Q: What does PET-OMat-S (machine-learned potential) give for Zn4Cd3S7 in R3m, No. 160?
A: The bulk modulus K is 60 GPa.